Crystal, Symmetry, System, Functional, Remark, Result
alpha-quartz SiO2, P3221, "P on Si's site next to a vacancy of Si, charge 0, spin 1/2, about C1 symmetry, nucleus: Si with 4 O at 1.60 to 1.62 Å, 3.59 Å from the atom with the most spin", DD-PBE0 on HSE06 geometries, the isotropic part lacks core polarization, ²⁹Si isotropic hf coupling (A_xx + A_yy + A_zz)/3 -0.17 MHz; b(²⁹Si) (A∥ = a + 2b) -0.30 MHz
tetragonal (P42/nmc) Hf0.5Zr0.5O2 with Mg on 3.12% of the cation sites and compensating vacancies on 1.56% of the O sites, -, "clamped to the polar phase's (001) plane at -1% biaxial strain, in its own lowest orientation, one quasi-random Zr16Hf15MgO63 cell", r2SCAN+rVV10, -, effective coordination number of oxygen 3.4; mean bond length of oxygen atoms 2.139 Å
O2 over chlorinated rutile TiO2(110) bearing Cl at 2.6 nm⁻² in terminal and 2.6 nm⁻² in bridging sites, -, "not dissociated, surface concentration 0.87E14 cm-2", r2SCAN+rVV10, -, net charge of the adsorbed species by Bader partitioning -0.01 e; E_vac(after adsorption) − E_vac(before adsorption) -0.12 eV; unsigned net spin moment of the adsorbate by Hirshfeld population analysis 1.95 μB
"amorphous Si2N2O with 1.7 NH2, 3.4 OH and 3.4 NH per nm²", -, "C atom (in C5HF6O2, which has no bond to the surface; bonded to O and 2 C; one of 2 alike) of reacted hexafluoroacetylacetone (enol) (split into C5HF6O2 (with no bond to the surface) and H (on N)), coverage 0.85 per nm²", PBEsol ΔSCF on r2SCAN+rVV10 geometries, "its lab check passed, but had no case like this; one small patch, and a learned potential made the glass; the surface is metastable, as it has a lower form; other products may be lower", BE(C 1s) relative to E_vac of the surface prior to adsorption (single-line experimental calibration) 291.63 eV
indium gallium zinc oxide (InGaZnO4), P2/m, "substitutional Mn impurity at the Ga site (Mn_{Ga}), Ga and Zn ordered in rows, charge +2, spin 1, about Cs symmetry, nucleus: Zn with 4 O at 1.95 to 2.12 Å, 3.38 Å from the atom with the most spin, mean of 2 alike", PBEsol on HSE06 geometries, the isotropic part lacks core polarization, isotropic part of the zinc-67 hyperfine coupling 1.70 MHz; b(⁶⁷Zn) (hyperfine convention A∥ = a + 2b) -0.17 MHz
monoclinic hafnium(IV) oxide, -, "Ru interstitial (Ru_{i}), lowest-energy configuration for each charge state", r²SCAN, not checked against measurements, "trap level E_t − E_v (+/0) 3.07 eV; d(E_T − E_V)/dp, +1/0 level 13 meV/GPa; linear pressure coefficient of E_CBM − ε(+1/0) -8 meV/GPa"
clean RuAl(110) slab, -, "C atom (bonded to 3 H and C) of intact adsorbed Pt(MeCp)Me3, coverage = 1.00/nm2", PBEsol ΔSCF on r2SCAN+rVV10 geometries, "its lab check passed, but had no case like this; partly dissociated, with a bond stretched by over 18%; at best metastable, as a reacted form is lower", "C 1s binding energy (referenced to the Fermi level, calibrated to one measured line) 284.69 eV"
zinc-blende carborundum, -, "Li interstitial (Li_{i}), at the global minimum of its migration energy profile", r²SCAN, not checked against measurements, "V_rel (q = +1, E_F = VBM) 4.9 Å^3; V_rel (q = +1, E_F = CBM) 4.5 Å^3"
pristine Ru(0001), -, "reaction Hf(NMe2)4 → Hf(NMe2)3* + NMe2* (Hf(NMe2)4 = tetrakis(dimethylamido)hafnium) at a full inhibitor layer of 1,3-dimethylimidazol-2-ylidene (bound by IMe → C5H7N2* + ½ H2; 3.8 per nm²), lateral cell area 1.57 nm², under 10 Pa of gas", transition-state theory on optB88-vdW//r2SCAN+rVV10, "not checked against measurements; from a constrained structure, not a true saddle; with estimated vibrations", log10 of the rate constant from the adsorbed state in s⁻¹ at 250 °C -61.4
AlH3(NEtMe2) adsorbed on bare Cu(111), -, "coverage 1.14 per nm², intact", r2SCAN+rVV10, "at best metastable, as a reacted form is lower in r2SCAN+rVV10", shortest Al(adsorbate)-Cu(surface) bond length 2.46 Å; shortest H(adsorbate)-Cu(surface) bond length 1.60 Å; largest change in aluminum-hydrogen bond length on adsorption 0.178 Å; largest change in aluminum-nitrogen bond length on adsorption 0.017 Å
substitutional N at the O site in a-InGaZnO with In:Ga:Zn = 2:1:1, -, O site originally coordinated by Ga (1.87 Å) and two In (2.10 and 2.25 Å), HSE, "a learned potential made the glass; not checked against measurements, and a related check on crystals missed; a single hole may be bound too weakly; one site in one model", donor ionization energy (+/0) 0.47 eV; trap depth E_c − E_t (0/-) 0.69 eV; trap level E_t − E_v (+/0) 1.87 eV; acceptor ionization energy (0/-) 1.65 eV
P at the Σ5 (001) twist grain boundary in bcc Mo, -, one solute atom per 0.99 nm², RPBE, only its sign in r2SCAN was checked against measurements, "solute-induced change in the work of separation per solute atom in the Rice-Wang model, lowest-energy site on either fracture surface (negative = embrittling) -1.93 eV"
aqueous cleavage of the Si-Si bond of SiH2(OH)-SiH2CH3 (a cluster model of carbon-doped silicon) by water, -, "neat H₂O, direct path not via an adduct, 3 added explicit H₂O", LC-ωPBE-D3(BJ)/SMD//B3LYP-D4, this method missed its lab check, "Gibbs free energy of association of the separated reactants into the reactant complex at 25 °C 14.9 kJ mol⁻¹; transition-state free energy relative to infinitely separated reactants at 25 °C (Si–O bond forms as Si–Si bond breaks, with 4 H transfers) 146.5 kJ mol⁻¹; relative free energy of the product complex (PC) at 25 °C, with the sum of the isolated reactants set to zero -79.8 kJ mol⁻¹"
Cl-covered Si(001)-2×1, -, "band of the umbrella of GeH3 bonded to Ge (one mode per cell) at the reacting site after the step GeH4(g) + Cl* → GeH3* + HCl(g) (at a surface Ge atom next to Si), 2.4 nm² cell", r2SCAN+rVV10, the product may have lower forms, ν̃_harm 749 cm⁻¹; harmonic vibrational frequency upon H-to-D isotopic substitution 537 cm⁻¹
gallium mononitride (GaN), -, "substitutional Sb impurity at the Ga site (Sb_{Ga}), electrically neutral", HSE06 (partly with r2SCAN force constants) + T-matrix, not checked against measurements, ν_res for phonon scattering 2.6 THz
H-covered 2×2 In0.5Ga0.5P(001) surface, -, "reaction Mg(C5H5)2(g) + H* → MgC5H5* + C5H6(g) (exchange with a surface group; the molecule's C atom bonds to the surface group's H atom, and the rest of the molecule stays on the surface) at a surface P atom, one H adsorbed on each dimer, 1.28 nm² slab cell", HSE06-D3(BJ)//r2SCAN+rVV10, not checked against measurements; one random arrangement of the alloy, "E_a from the adsorbed state 0.73 eV; transition-state energy relative to the separated reactants -0.38 eV; reverse barrier from the adsorbed products 0.14 eV; ΔE‡_overall, largest rise from any state to a subsequent one, desorption step included 1.03 eV"